DFT results

1. Ni₃Sn₂Bi₂ [Cm, No. 8], under an applied pressure of 9 GPa: DFT (LDA) average DOS within approximately ±0.2 eV of the Fermi level 0.396 states/eV per atom
2. YSc₂InN₄ [I-4m2, No. 119]: DFT (LDA) reciprocal of the direction-averaged inverse hole effective mass 0.325 mₑ, VRH shear modulus G 132.2 GPa, polycrystalline Young's modulus (Hill) 324.4 GPa, c11 361.5 GPa, c12 112.2 GPa
3. zirconium oxide sulfide [P3m1, No. 156]: vdW-DF min. optical phonon freq. at Γ (imag. as negative) 184.1 cm^-1
4. CePdGa₆ [P4/mmm, No. 123]: DFT-PBE (remark: doubtful) average DOS within approximately ±0.2 eV of the Fermi level 0.949 states/eV per atom, electron spin polarization in an energy window around E_F 57.39 %
5. Pb₂CaTa₃O₉ [P4/mmm, No. 123]: MACE-MPA-0 (machine-learned potential) c44 45.63 GPa
6. Ba2LaCu3O7 [Pmmm], +1.5% biaxial strain in the (001) plane: DFT-PBEsol (remark: doubtful) average DOS within approximately ±0.4 eV of the Fermi level 0.383 states/eV per atom, energy relative to the unstrained structure 4.654 meV atom⁻¹
7. Ga3V3N8 [P-6], +1.5% uniaxial strain along [0001]: DFT-PBEsol computed minimum direct energy gap 0.663 eV
8. yttrium disilicide [P6/mmm, No. 191], under biaxial strain of +2% in the (0001) plane: DFT-PBEsol strain perpendicular to the (0001) plane -1.345 %